DFT results

At the AMSET without the carriers' screening of phonons (r2SCAN's bands fitted to HSE06's, with spin-orbit coupling) level, cubic GaAs shows a relative contribution of polar optical phonons to hole scattering in the pure crystal at 600 K of 86 %, a thermoelectric power factor (PF) anisotropy ratio, best/worst axis, with hole doping optimized for the best axis (AMSET, T = 600 K) of 1.0, an AMSET best-axis power factor S²σ at optimal hole doping at 600 K of 39.8 μW/(cm K²), a σ (p = 10¹⁹ cm⁻³, 600 K, AMSET) of 135 S/cm and an AMSET carrier mobility at a p-type doping level of 10¹⁹ cm⁻³ and T = 600 K of 84 cm²/(V s).

According to AMSET without the carriers' screening of phonons (r2SCAN's bands fitted to HSE06's, with spin-orbit coupling), magnesium cadmium oxide (MgCd7O8) [P3m1, No. 156] has a relative contribution of polar optical phonons to hole scattering in the pure crystal at 600 K of 79 %, a thermoelectric power factor (PF) anisotropy ratio, best/worst axis, with hole doping optimized for the best axis (AMSET, T = 600 K) of 1.3, an AMSET best-axis power factor S²σ at optimal hole doping at 600 K of 6.7 μW/(cm K²), a σ (p = 10¹⁹ cm⁻³, 600 K, AMSET) of 4 S/cm and an AMSET carrier mobility at a p-type doping level of 10¹⁹ cm⁻³ and T = 600 K of 2 cm²/(V s).

At the AMSET without the carriers' screening of phonons (r2SCAN's bands fitted to HSE06's, with spin-orbit coupling) level, CaAg2Te2 [P-3m1] shows a relative contribution of polar optical phonons to hole scattering in the pure crystal at 600 K of 99 %, a thermoelectric power factor (PF) anisotropy ratio, best/worst axis, with hole doping optimized for the best axis (AMSET, T = 600 K) of 1.5, an AMSET best-axis power factor S²σ at optimal hole doping at 600 K of 12.8 μW/(cm K²), a σ (p = 10¹⁹ cm⁻³, 600 K, AMSET) of 24 S/cm and an AMSET carrier mobility at a p-type doping level of 10¹⁹ cm⁻³ and T = 600 K of 15 cm²/(V s).

According to AMSET without the carriers' screening of phonons (r2SCAN's bands fitted to HSE06's, with spin-orbit coupling), Li2MgSiS4 [Pmn21, No. 31] has a relative contribution of polar optical phonons to hole scattering in the pure crystal at 600 K of 78 %, a thermoelectric power factor (PF) anisotropy ratio, best/worst axis, with hole doping optimized for the best axis (AMSET, T = 600 K) of 14.3, an AMSET best-axis power factor S²σ at optimal hole doping at 600 K of 5.9 μW/(cm K²), a σ (p = 10¹⁹ cm⁻³, 600 K, AMSET) of 2 S/cm and an AMSET carrier mobility at a p-type doping level of 10¹⁹ cm⁻³ and T = 600 K of 1 cm²/(V s).

At the AMSET without the carriers' screening of phonons (r2SCAN's bands fitted to HSE06's, with spin-orbit coupling) level, tetradymite-type Sb2Te2S (temperature: 600, bands: hse06, carriers: holes, doping: 19) shows a relative contribution of polar optical phonons to hole scattering in the pure crystal at 600 K of 93 %, an intrinsic hole–polar-phonon scattering rate at 600 K of 89.6 per ps, a σ (p = 10¹⁹ cm⁻³, 600 K, AMSET) of 78 S/cm and an AMSET-predicted Seebeck coefficient α at nh = 10¹⁹ cm⁻³ and T = 600 K of 281 uV/K.

According to AMSET without the carriers' screening of phonons (r2SCAN's bands fitted to HSE06's, with spin-orbit coupling), Be2SnGeAs4 [I-4] has a relative contribution of polar optical phonons to hole scattering in the pure crystal at 600 K of 88 %, a thermoelectric power factor (PF) anisotropy ratio, best/worst axis, with hole doping optimized for the best axis (AMSET, T = 600 K) of 1.0, an AMSET best-axis power factor S²σ at optimal hole doping at 600 K of 40.7 μW/(cm K²), a σ (p = 10¹⁹ cm⁻³, 600 K, AMSET) of 166 S/cm and an AMSET carrier mobility at a p-type doping level of 10¹⁹ cm⁻³ and T = 600 K of 104 cm²/(V s).

According to AMSET without the carriers' screening of phonons (r2SCAN's bands fitted to HSE06's, with spin-orbit coupling), thallium indium sulfide (TlIn5S6) [P21/m, No. 11] has a relative contribution of polar optical phonons to hole scattering in the pure crystal at 600 K of 97 %, a thermoelectric power factor (PF) anisotropy ratio, best/worst axis, with hole doping optimized for the best axis (AMSET, T = 600 K) of 3.5, an AMSET best-axis power factor S²σ at optimal hole doping at 600 K of 3.5 μW/(cm K²), a σ (p = 10¹⁹ cm⁻³, 600 K, AMSET) of 18 S/cm and an AMSET carrier mobility at a p-type doping level of 10¹⁹ cm⁻³ and T = 600 K of 11 cm²/(V s).

At the AMSET without the carriers' screening of phonons (r2SCAN's bands fitted to HSE06's, with spin-orbit coupling) level, Mg2NbN3 [C2/c] shows a relative contribution of polar optical phonons to hole scattering in the pure crystal at 600 K of 99 %, a thermoelectric power factor (PF) anisotropy ratio, best/worst axis, with hole doping optimized for the best axis (AMSET, T = 600 K) of 3.8, an AMSET best-axis power factor S²σ at optimal hole doping at 600 K of 4.7 μW/(cm K²), a σ (p = 10¹⁹ cm⁻³, 600 K, AMSET) of 18 S/cm and an AMSET carrier mobility at a p-type doping level of 10¹⁹ cm⁻³ and T = 600 K of 11 cm²/(V s).

According to AMSET without the carriers' screening of phonons (r2SCAN's bands fitted to HSE06's, with spin-orbit coupling), Zn5Se4S [R3m, No. 160] has a relative contribution of polar optical phonons to hole scattering in the pure crystal at 600 K of 95 %, a thermoelectric power factor (PF) anisotropy ratio, best/worst axis, with hole doping optimized for the best axis (AMSET, T = 600 K) of 2.5, an AMSET best-axis power factor S²σ at optimal hole doping at 600 K of 8.2 μW/(cm K²), a σ (p = 10¹⁹ cm⁻³, 600 K, AMSET) of 17 S/cm and an AMSET carrier mobility at a p-type doping level of 10¹⁹ cm⁻³ and T = 600 K of 10 cm²/(V s).

At the AMSET without the carriers' screening of phonons (r2SCAN's bands fitted to HSE06's, with spin-orbit coupling) level, Sc2TeS2 [Immm, No. 71] shows a relative contribution of polar optical phonons to hole scattering in the pure crystal at 600 K of 97 %, a thermoelectric power factor (PF) anisotropy ratio, best/worst axis, with hole doping optimized for the best axis (AMSET, T = 600 K) of 13.7, an AMSET best-axis power factor S²σ at optimal hole doping at 600 K of 11.6 μW/(cm K²), a σ (p = 10¹⁹ cm⁻³, 600 K, AMSET) of 64 S/cm and an AMSET carrier mobility at a p-type doping level of 10¹⁹ cm⁻³ and T = 600 K of 40 cm²/(V s).

According to AMSET without the carriers' screening of phonons (r2SCAN's bands fitted to HSE06's, with spin-orbit coupling), CdZnGe2P4 [I-4] has a relative contribution of polar optical phonons to hole scattering in the pure crystal at 600 K of 88 %, a thermoelectric power factor (PF) anisotropy ratio, best/worst axis, with hole doping optimized for the best axis (AMSET, T = 600 K) of 1.0, an AMSET best-axis power factor S²σ at optimal hole doping at 600 K of 52.2 μW/(cm K²), a σ (p = 10¹⁹ cm⁻³, 600 K, AMSET) of 88 S/cm and an AMSET carrier mobility at a p-type doping level of 10¹⁹ cm⁻³ and T = 600 K of 55 cm²/(V s).

At the AMSET without the carriers' screening of phonons (r2SCAN's bands fitted to HSE06's, with spin-orbit coupling) level, copper indium aluminum telluride (Cu2InAlTe4) [I-4, No. 82] shows a relative contribution of polar optical phonons to hole scattering in the pure crystal at 600 K of 92 %, a thermoelectric power factor (PF) anisotropy ratio, best/worst axis, with hole doping optimized for the best axis (AMSET, T = 600 K) of 1.0, an AMSET best-axis power factor S²σ at optimal hole doping at 600 K of 24.5 μW/(cm K²), a σ (p = 10¹⁹ cm⁻³, 600 K, AMSET) of 84 S/cm and an AMSET carrier mobility at a p-type doping level of 10¹⁹ cm⁻³ and T = 600 K of 52 cm²/(V s).

At the AMSET without the carriers' screening of phonons (r2SCAN's bands fitted to HSE06's, with spin-orbit coupling) level, Ag2SnSe2S [Cmc21, No. 36] shows a relative contribution of polar optical phonons to hole scattering in the pure crystal at 600 K of 79 %, a thermoelectric power factor (PF) anisotropy ratio, best/worst axis, with hole doping optimized for the best axis (AMSET, T = 600 K) of 7.8, an AMSET best-axis power factor S²σ at optimal hole doping at 600 K of 25.5 μW/(cm K²), a σ (p = 10¹⁹ cm⁻³, 600 K, AMSET) of 10 S/cm and an AMSET carrier mobility at a p-type doping level of 10¹⁹ cm⁻³ and T = 600 K of 6 cm²/(V s).

At the AMSET without the carriers' screening of phonons (r2SCAN's bands fitted to HSE06's, with spin-orbit coupling) level, Cd2Si2AsP3 [C2, No. 5] shows a relative contribution of polar optical phonons to hole scattering in the pure crystal at 600 K of 93 %, a thermoelectric power factor (PF) anisotropy ratio, best/worst axis, with hole doping optimized for the best axis (AMSET, T = 600 K) of 2.2, an AMSET best-axis power factor S²σ at optimal hole doping at 600 K of 33.6 μW/(cm K²), a σ (p = 10¹⁹ cm⁻³, 600 K, AMSET) of 60 S/cm and an AMSET carrier mobility at a p-type doping level of 10¹⁹ cm⁻³ and T = 600 K of 38 cm²/(V s).

At the AMSET without the carriers' screening of phonons (r2SCAN's bands fitted to HSE06's, with spin-orbit coupling) level, As2Se2S [C2/m] shows a relative contribution of polar optical phonons to hole scattering in the pure crystal at 600 K of 92 %, a thermoelectric power factor (PF) anisotropy ratio, best/worst axis, with hole doping optimized for the best axis (AMSET, T = 600 K) of 4.1, an AMSET best-axis power factor S²σ at optimal hole doping at 600 K of 16.3 μW/(cm K²), a σ (p = 10¹⁹ cm⁻³, 600 K, AMSET) of 15 S/cm and an AMSET carrier mobility at a p-type doping level of 10¹⁹ cm⁻³ and T = 600 K of 9 cm²/(V s).

According to AMSET without the carriers' screening of phonons (r2SCAN's bands fitted to HSE06's, with spin-orbit coupling), CuPN2 [I-42d] has a relative contribution of polar optical phonons to hole scattering in the pure crystal at 600 K of 94 %, a thermoelectric power factor (PF) anisotropy ratio, best/worst axis, with hole doping optimized for the best axis (AMSET, T = 600 K) of 1.6, an AMSET best-axis power factor S²σ at optimal hole doping at 600 K of 14.5 μW/(cm K²), a σ (p = 10¹⁹ cm⁻³, 600 K, AMSET) of 3 S/cm and an AMSET carrier mobility at a p-type doping level of 10¹⁹ cm⁻³ and T = 600 K of 2 cm²/(V s).

According to AMSET without the carriers' screening of phonons (r2SCAN's bands fitted to HSE06's, with spin-orbit coupling), copper mercury aluminum sulfide (CuHg2AlS4) [I-4, No. 82] has a relative contribution of polar optical phonons to hole scattering in the pure crystal at 600 K of 96 %, a thermoelectric power factor (PF) anisotropy ratio, best/worst axis, with hole doping optimized for the best axis (AMSET, T = 600 K) of 1.1, an AMSET best-axis power factor S²σ at optimal hole doping at 600 K of 13.3 μW/(cm K²), a σ (p = 10¹⁹ cm⁻³, 600 K, AMSET) of 7 S/cm and an AMSET carrier mobility at a p-type doping level of 10¹⁹ cm⁻³ and T = 600 K of 5 cm²/(V s).

At the AMSET without the carriers' screening of phonons (r2SCAN's bands fitted to HSE06's, with spin-orbit coupling) level, Cu2Ga2Te3S [C2, No. 5] shows a relative contribution of polar optical phonons to hole scattering in the pure crystal at 600 K of 92 %, a thermoelectric power factor (PF) anisotropy ratio, best/worst axis, with hole doping optimized for the best axis (AMSET, T = 600 K) of 1.2, an AMSET best-axis power factor S²σ at optimal hole doping at 600 K of 27.7 μW/(cm K²), a σ (p = 10¹⁹ cm⁻³, 600 K, AMSET) of 65 S/cm and an AMSET carrier mobility at a p-type doping level of 10¹⁹ cm⁻³ and T = 600 K of 41 cm²/(V s).

According to AMSET without the carriers' screening of phonons (r2SCAN's bands fitted to HSE06's, with spin-orbit coupling), rhodium tin sulfide (RhSnS) [P21/c, No. 14] has a relative contribution of polar optical phonons to hole scattering in the pure crystal at 600 K of 94 %, a thermoelectric power factor (PF) anisotropy ratio, best/worst axis, with hole doping optimized for the best axis (AMSET, T = 600 K) of 1.3, an AMSET best-axis power factor S²σ at optimal hole doping at 600 K of 68.0 μW/(cm K²), a σ (p = 10¹⁹ cm⁻³, 600 K, AMSET) of 149 S/cm and an AMSET carrier mobility at a p-type doping level of 10¹⁹ cm⁻³ and T = 600 K of 92 cm²/(V s).

According to AMSET without the carriers' screening of phonons (r2SCAN's bands fitted to HSE06's, with spin-orbit coupling), PbSb2Te4 [R-3m, No. 166] (temperature: 600, bands: hse06, carriers: holes, doping: 19) has a relative contribution of polar optical phonons to hole scattering in the pure crystal at 600 K of 86 %, an intrinsic hole–polar-phonon scattering rate at 600 K of 75.2 per ps and an AMSET-predicted Seebeck coefficient α at nh = 10¹⁹ cm⁻³ and T = 600 K of 250 uV/K.

According to AMSET without the carriers' screening of phonons (r2SCAN's bands fitted to HSE06's, with spin-orbit coupling), calcium lead telluride (CaPb3Te4) [Cmmm, No. 65] has a relative contribution of polar optical phonons to hole scattering in the pure crystal at 600 K of 98 %, a thermoelectric power factor (PF) anisotropy ratio, best/worst axis, with hole doping optimized for the best axis (AMSET, T = 600 K) of 2.2, an AMSET best-axis power factor S²σ at optimal hole doping at 600 K of 12.5 μW/(cm K²), a σ (p = 10¹⁹ cm⁻³, 600 K, AMSET) of 75 S/cm and an AMSET carrier mobility at a p-type doping level of 10¹⁹ cm⁻³ and T = 600 K of 47 cm²/(V s).

According to AMSET without the carriers' screening of phonons (r2SCAN's bands fitted to HSE06's, with spin-orbit coupling), lead magnesium oxide (Pb2MgO3) [Pnma, No. 62] has a relative contribution of polar optical phonons to hole scattering in the pure crystal at 600 K of 97 %, a thermoelectric power factor (PF) anisotropy ratio, best/worst axis, with hole doping optimized for the best axis (AMSET, T = 600 K) of 2.2, an AMSET best-axis power factor S²σ at optimal hole doping at 600 K of 2.8 μW/(cm K²), a σ (p = 10¹⁹ cm⁻³, 600 K, AMSET) of 3 S/cm and an AMSET carrier mobility at a p-type doping level of 10¹⁹ cm⁻³ and T = 600 K of 2 cm²/(V s).

At the AMSET without the carriers' screening of phonons (r2SCAN's bands fitted to HSE06's, with spin-orbit coupling) level, CdGaSbS [R3m] shows a relative contribution of polar optical phonons to hole scattering in the pure crystal at 600 K of 92 %, a thermoelectric power factor (PF) anisotropy ratio, best/worst axis, with hole doping optimized for the best axis (AMSET, T = 600 K) of 26.0, an AMSET best-axis power factor S²σ at optimal hole doping at 600 K of 13.3 μW/(cm K²), a σ (p = 10¹⁹ cm⁻³, 600 K, AMSET) of 126 S/cm and an AMSET carrier mobility at a p-type doping level of 10¹⁹ cm⁻³ and T = 600 K of 79 cm²/(V s).

At the AMSET without the carriers' screening of phonons (r2SCAN's bands fitted to HSE06's, with spin-orbit coupling) level, spinel CdSc2Se4 shows a relative contribution of polar optical phonons to hole scattering in the pure crystal at 600 K of 96 %, a thermoelectric power factor (PF) anisotropy ratio, best/worst axis, with hole doping optimized for the best axis (AMSET, T = 600 K) of 1.0, an AMSET best-axis power factor S²σ at optimal hole doping at 600 K of 7.7 μW/(cm K²), a σ (p = 10¹⁹ cm⁻³, 600 K, AMSET) of 19 S/cm and an AMSET carrier mobility at a p-type doping level of 10¹⁹ cm⁻³ and T = 600 K of 12 cm²/(V s).